When ordered CsBaAs0.5Sb0.5 (space group P4mm, #99) (at 1 GPa) is calculated with r2SCAN+D4, the lowest optical phonon frequency at Γ (imaginary shown as negative) is 26.44 1/cm, the mean electronic dielectric constant ε∞ is 6.099 and the zero-frequency electronic refractive index (directional average) is 2.470.
When Ti3W2Zn (space group Cmmm) is calculated with rSCAN, the near-Fermi-level density of states (DOS, window half-width ≈ 0.2 eV) is 0.919 states/eV per atom.
When ordered Sc0.5In0.5N (space group P-4m2, #115) is calculated with DFT-PBEsol, the C13 is 122.9 GPa, the C33 is 165.9 GPa, the C44 is 60.87 GPa, the Poisson's ratio from the Hill-averaged bulk and shear moduli is 0.359, the longitudinal sound speed in the polycrystalline material is 6.155 km s⁻¹ and the S-wave velocity of the polycrystalline material is 2.887 km s⁻¹.
When Ir2ZnGe (space group P4/mmm) is calculated with HISS+SOC (remark: doubtful), the average vF is 3.217 10⁵ m/s.
When ZrSnPtS6 (space group P3m1, #156) is calculated with DFT (LDA), the calculated bandgap energy is 0.47 eV.
When ordered CuGa0.5In1.5 (space group P-4m2, #115) is calculated with GAM, the ΔHf is 0.15 eV per atom.
When Ca4PoTe3 (space group Pm-3m, #221) is calculated with DFT (LDA), the hole effective mass (harmonic mean over directions) is 0.257 mₑ, the Voigt–Reuss–Hill shear modulus is 28.35 GPa, the aggregate Young's modulus Y (VRH) is 69.81 GPa, the highest zone-center phonon frequency of the computed cell is 183.5 1/cm, the mixing energy relative to CaPo and CaTe in the Fm-3m structure is 4.563 meV per atom and the Poisson's ratio from the Hill-averaged bulk and shear moduli is 0.231.
When NaK2I3 (space group P-3m1) is calculated with vdW-DF2, the ΔHf is -1.74 eV per atom.
We ran hybrid DFT (HSE06) on GaTaO4 (space group Pnc2, #30) and found that its ρ is 8.197 g/cc, its avg. NN distance rNN is 1.926 Å, its a-axis length is 4.936 Å, its lattice constant b is 4.634 Å, its c is 5.574 Å and its average bond length from Ga to its 2 closest atoms is 1.958 Å.
When SrPbCu2As2 (space group P-3m1, #164) is calculated with DFT (r2SCAN) (remark: without LO-TO splitting), the highest optical phonon frequency at Γ is 199 1/cm.
When SrAuSn2Si (space group I4mm) is calculated with hybrid DFT (HSE06), the compression modulus is 66 GPa.
When CaMg2H6 (space group P4/mmm, #123) (+1.6% biaxial strain in the (110) plane) is calculated with DFT (LDA), the atomic volume is 11.5 Å^3/atom.
When Al2B3N5 (space group Imm2, #44) (-1% biaxial strain in the (001) plane) is calculated with hybrid DFT (HSE06), the calculated bandgap energy is 4.41 eV.
When MgScPtAu (space group F-43m) is calculated with DFT (r2SCAN) (remark: without LO-TO splitting), the highest optical phonon frequency at Γ is 270 1/cm.
When CoNiAu2Sn8 (space group I4/mmm, #139) is calculated with SOGGA, the near-Fermi-level density of states (DOS, window half-width ≈ 0.4 eV) is 0.486 states/eV per atom, the highest zone-center phonon frequency of the computed cell is 175.0 1/cm and the mixing energy relative to CoAuSn4 and NiAuSn4 in the P4/mmm structure is -0.993 meV per atom.
When FeNi2Cu (space group P4/mmm, #123) is calculated with PET-OMat-S (machine-learned potential) (remark: without LO-TO splitting), the highest optical phonon frequency at Γ is 289 1/cm.
We ran PET-OMat-S (machine-learned potential) on Zr2VAl3 (space group R-3m, #166) (-2.4% uniaxial strain along [0001]) and found that its lowest optical phonon frequency at Γ (imaginary shown as negative) is 119.3 1/cm.
When A15 V3Ga (+3.6% shear strain between [110] and [001]) is calculated with hybrid DFT (HSE06) (remark: doubtful: the cell isn't fully relaxed; without LO-TO splitting), the highest optical phonon frequency at Γ is 273 1/cm.
When AuPO4 (space group C2/c, #15) is calculated with hybrid DFT (HSE06), the calculated lowest direct band-gap energy E_dir is 3.525 eV.
When La2NiSi (space group R3m, #160) (on the lattice of La2NiGa) is calculated with DFT (LDA), the near-Fermi-level density of states (DOS, window half-width ≈ 0.2 eV) is 0.814 states/eV per atom and the average vF is 2.781 10⁵ m/s.
We ran DFT (r2SCAN) on InAl2P3 (space group I-4m2, #119) (+3% uniaxial strain along [001]) and found that its a-axis length is 3.928 Å, its c is 17.36 Å, its ρ is 3.246 g/cc, its avg. NN distance rNN is 2.412 Å, its d_min(P–first shell) is 2.384 Å and its distance from P to its farthest first-shell neighbor is 2.539 Å.
When Ba2TlSbO6 (space group I4/m, #87) is calculated with r2SCAN0+SOC, the atomic volume is 14.5 Å^3/atom.
We ran DFT-PBEsol on YTa2Si2C (space group P4/mmm) and found that its compression modulus is 171 GPa.
We ran DFT (LDA) on ordered MgSi0.5Sn0.5 (space group I4/mmm, #139) and found that its atomic volume is 19.8 Å^3/atom.
When Zr2PdCu3In2 (space group P-4m2, #115) is calculated with DFT (r2SCAN), the phonon contribution to the basal-plane electrical resistivity at 300 K is 19.61 μΩ-cm, the phonon-induced electrical resistivity in the c direction at 300 K is 19.25 μΩ-cm, the electron-phonon interaction constant lambda is 0.231 and the electron MFP at 300 K is 11.07 nm.
When Cd3HgSn4S4 (space group Cm) is calculated with DFT-PBEsol, the compression modulus is 39 GPa.
We ran DFT-PBEsol on RuSi2 (space group P4/mmm) and found that its lowest optical phonon frequency at Γ (imaginary shown as negative) is 212.0 1/cm.
We ran DFT (r2SCAN) on ErFe2Si2 (space group I4/mmm) (+2% biaxial strain in the (001) plane, other dimensions held) and found that its magnetization M is 0.95 Bohr magnetons per atom.
When FeGaGe (space group F-43m, #216) is calculated with vdW-DF3-opt2 (remark: without LO-TO splitting), the highest optical phonon frequency at Γ is 213 1/cm.
When ordered Ba2Sn0.5Ge0.5Se0.5S3.5 (space group P1, #1) is calculated with hybrid DFT (HSE06) (remark: doubtful), the hole effective mass (harmonic mean over directions) is 0.658 mₑ.
We ran rVV10 on Sc6S2Se2Te5 (space group C2/m, #12) and found that its ΔHf is -1.43 eV per atom.
We ran DFT (r2SCAN) on Ba4ZnAu (space group P4/mmm, #123) and found that its atomic volume is 43.1 Å^3/atom.